Calculated properties

Compound  Symmetry  Functional  Formation energy per atom [eV per atom]
Li₂CuClBr₂  P3m1  DFT (PBE)  -1.16
ZrSi4C5  R3m  PET-OMAD-S (machine-learned potential)  -0.11